DFT results

Rh/Co/Ru(0001) under −0.2% strain at 190 °C by RPBE harmonic vibrations -> wavenumber of the C–O stretching vibration of CO adsorbed atop 2020 cm-1
Rh3Ag/Ru/Ag(111) surface (T = 0 °C) by PBE -> wavenumber of the C–O stretching vibration of CO adsorbed atop 1993 cm-1